Computed values

formula	case	functional	shortest Ru–H distance between the molecule and an inhibitor (Ru in the molecule, H in the inhibitor) [Å]	h(Ru) of the precursor above the uppermost heavy atom of the unperturbed layer [Å]	net molecular charge in the adsorbed state (Bader partitioning) [e]
Cu (111), bare	(2,4-dimethylpentadienyl)(ethylcyclopentadienyl)ruthenium adsorbed on a full inhibitor layer of acetic acid (bound by AcOH → C2H3O2* + ½ H2; 6.7 per nm²), less one molecule per cell,, slab cell with a surface area of 1.48 nm²	r2SCAN+rVV10	3.12	2.6	0.01